DFT results

Q: What does r2SCAN-D4//PBE0-D3(BJ) give for gaseous Fe(acac)2 (acac: acetylacetonato)?
A: The relative energy of the triplet spin state with respect to the quintet is 42.9 kJ/mol.

Q: What does PBE0-D3(BJ) give for gaseous Fe(thd)2 (thd: 2,2,6,6-tetramethyl-3,5-heptanedionato)?
A: The relative energy of the triplet spin state with respect to the quintet is 73.4 kJ/mol.